First-principles data

AgAuMg (I4mm) / PBEsol+U / computed bandgap energy: 0.0 eV
NiPt5 (P4/mmm), ferromagnetic / HISS / computed bandgap energy: 0.0 eV
Ga2Mo (P6222), biaxial ε∥ = -0.75%, (0001) plane / r2SCAN meta-GGA / computed bandgap energy: 0.0 eV
Cd2UO5 (C2/c) / HSE06 hybrid DFT / computed bandgap energy: 3.9 eV
C14H14I6Sn (Cc) / GGA-PBEsol / computed bandgap energy: 0.5 eV
Pd3NiCo2 (P3m1), cell parameters taken from Co2NiCu3 / TPSS / computed bandgap energy: 0.0 eV
Ag2MgTeSe4 (Imma), biaxial ε∥ = -0.5%, (010) plane / HSE06 hybrid DFT / computed bandgap energy: 0.0 eV
MoTi2N3 (Immm), at p = 6 GPa / AM05 / computed bandgap energy: 0.0 eV